When a neutral Se vacancy (site 2 of 2) in S1 Sc4 Se3 in Cmmm (relative to the pure elements, supercell of 32 atoms) is calculated with PET-OMat-S (machine-learned potential), the E_form is 3.69 eV.

We ran GGA-PBEsol on a neutral Ge vacancy (3-fold site) in Ge2 Pd1 Sr2 in C2/m (relative to the pure elements, supercell of 30 atoms) and found that its E_form is 1.81 eV.

When a neutral Hf vacancy in C2 Hf1 N3 Ti4 in R3m (relative to the pure elements, supercell of 40 atoms) is calculated with HSE06 hybrid DFT (remark: doubtful: it includes the strain energy of another functional's geometry), the E_form is 4.57 eV.

When a neutral Ir vacancy in Fe2IrCo2NiGa2 in P-4m2 (32-atom cell, from the pure elements) is calculated with BEEF-vdW (remark: doubtful: it includes the strain energy of another functional's geometry), the E_form is 1.10 eV.

When a neutral Ni vacancy (site 2 of 2) in Ni2Ag2Cu2Al9 in P3m1 (45-atom cell, from the pure elements) is calculated with SevenNet-0 (machine-learned potential), the E_form is 1.84 eV.

When a neutral Zn self-interstitial in Hg1 Se6 Zn5 in R3 (relative to the pure elements, supercell of 24 atoms) is calculated with GGA-PBEsol, the E_form is 1.96 eV.

When a neutral Zn vacancy (next to 2 Au, 8 Ni and 2 Zn) in Ni6AuZn5 in P2/m (24-atom cell, from the pure elements) is calculated with GGA-PBEsol, the E_form is 2.26 eV.

When a neutral Hg-on-Cd antisite (site 3 of 5) in Cd5 Hg2 S8 Zn1 in P1 (relative to the pure elements, supercell of 32 atoms) is calculated with HSE06 hybrid DFT, the E_form is 1.09 eV.

When a neutral Y self-interstitial in Ag1 Pd1 Y2 in P4/mmm (relative to the pure elements, supercell of 32 atoms) is calculated with WC (remark: doubtful: it includes the strain energy of another functional's geometry), the E_form is 3.06 eV.

We ran PET-OMAD-S+D3(BJ) (machine-learned potential) on a neutral Hg-on-Cd antisite (site 1 of 2) in Cd4 Hg1 Te5 in I-4m2 (relative to the pure elements, supercell of 30 atoms) and found that its E_form is 0.48 eV.

When a neutral W vacancy (site 2 of 4) in N6 Ti1 V1 W4 in Pm (relative to the pure elements, supercell of 24 atoms) is calculated with HSE06 hybrid DFT (remark: doubtful: it includes the strain energy of another functional's geometry), the E_form is -1.89 eV.

We ran r2SCAN meta-GGA on a neutral Sn-on-Ge antisite (next to 1 Se and 5 Te) in Sn2Ge4SeTe5 in Pm (24-atom cell, from the pure elements) and found that its E_form is -0.40 eV.

We ran r2SCAN meta-GGA on a neutral Sn vacancy (next to 1 Si and 3 Sn) in Si5 Sn3 in P3m1 (32-atom supercell, Sn-rich conditions) and found that its E_form is 0.24 eV.

We ran GGA-PBEsol on a neutral U vacancy in Ga3 U1 in Pm-3m (32-atom supercell, U-rich conditions) and found that its E_form is 2.34 eV.

We ran PET-OMAD-S (machine-learned potential) on a neutral Ag-on-La antisite in Ag5 La1 in F-43m (24-atom supercell, La-rich conditions) and found that its E_form is 2.51 eV.

When a neutral S vacancy in kononovite (NaMgSO4F) (relative to the pure elements, supercell of 32 atoms) is calculated with DFT-LDA (remark: doubtful: it includes the strain energy of another functional's geometry), the E_form is 14.31 eV.

When a neutral Ru-on-Sc antisite (4-fold site) in Ru1 Sc4 Zn1 in P4/mmm (relative to the pure elements, supercell of 24 atoms) is calculated with r2SCAN meta-GGA, the E_form is 0.36 eV.

When a neutral Pd-on-Au antisite (site 2 of 3) in Au3 Pd1 in Pmm2 (32-atom supercell, Au-rich conditions) is calculated with r2SCAN+D3(BJ), the E_form is 0.18 eV.

When a neutral O vacancy (next to 1 Nb and 2 Zr) in N1 Nb1 O3 Zr1 in P2_1 (relative to the pure elements, supercell of 24 atoms) is calculated with SOGGA11 (remark: doubtful: it includes the strain energy of another functional's geometry), the E_form is 4.58 eV.

When a neutral Ba-on-Sr antisite in BaSr2S3 in P-3m1 (24-atom cell, from the pure elements) is calculated with r2SCAN meta-GGA, the E_form is 0.19 eV.

We ran HSE06 hybrid DFT on a neutral Ca vacancy (site 1 of 2) in Au2 Ca2 P1 Sb1 in P3m1 (relative to the pure elements, supercell of 24 atoms) (remark: doubtful: it includes the strain energy of another functional's geometry) and found that its E_form is 3.29 eV.

We ran HSE06 hybrid DFT on a neutral La vacancy in Ca1 La2 Zn1 in P4/mmm (relative to the pure elements, supercell of 32 atoms) (remark: doubtful: it includes the strain energy of another functional's geometry) and found that its E_form is 1.60 eV.

When a neutral P-on-Sb antisite (site 1 of 3) in As2 Ga6 P1 Sb3 in Cm (relative to the pure elements, supercell of 36 atoms) is calculated with r2SCAN meta-GGA, the E_form is -0.45 eV.

We ran HSE06 hybrid DFT on a neutral Ca-on-Ba antisite in BaCa3Pd in Pm-3m (35-atom cell, from the pure elements) (remark: doubtful: it includes the strain energy of another functional's geometry) and found that its E_form is -0.03 eV.

We ran r2SCAN meta-GGA on a neutral S vacancy (site 6 of 6) in Cd1 S3 Zn2 in Cm (relative to the pure elements, supercell of 36 atoms) and found that its E_form is 2.38 eV.

When a neutral Sr vacancy (9-fold site) in Sr3InO in Pmma (30-atom cell, from the pure elements) is calculated with MACE-MPA-0 (machine-learned potential), the E_form is 1.96 eV.

When a neutral Ge-on-Sn antisite in C4 Ge2 Si5 Sn1 in Pmm2 (relative to the pure elements, supercell of 48 atoms) is calculated with rMS-RPBEl (remark: doubtful: it includes the strain energy of another functional's geometry), the E_form is -0.86 eV.

We ran MACE-MPA-0 (machine-learned potential) on a neutral Nb vacancy in Cu1 Nb1 Se2 in P6_3mc (relative to the pure elements, supercell of 32 atoms) and found that its E_form is 2.41 eV.

We ran GGA-PBEsol on a neutral Ge-on-Al antisite in Al4 Fe1 Ge2 Y2 in I4/mmm (relative to the pure elements, supercell of 36 atoms) and found that its E_form is 0.08 eV.

When a neutral S vacancy (next to 2 Mg and 2 Zn) in MgZn2S3 in P31m (36-atom cell, from the pure elements) is calculated with PET-MAD-S 1.6+D3(BJ) (machine-learned potential), the E_form is 4.25 eV.

When a neutral F vacancy (site 2 of 3) in F5 Pd1 in C2/c (36-atom supercell, Pd-rich conditions) is calculated with rev-vdW-DF2 (remark: doubtful: it includes the strain energy of another functional's geometry), the E_form is 0.18 eV.

We ran SOGGA on a neutral Zn vacancy in Ga4 Y3 Zn4 in C2/m (relative to the pure elements, supercell of 33 atoms) (remark: doubtful: it includes the strain energy of another functional's geometry) and found that its E_form is 1.43 eV.